{"compound": "tetragonal Mg6AuSn", "space_group": "No. 123", "method": "DFT (r2SCAN)", "calculated band gap with spin-orbit coupling [eV]": 0.00}
{"compound": "Pb2O(CO3)", "space_group": "P212121", "method": "DFT (r2SCAN)", "distance to the next valence band [eV]": 0.00}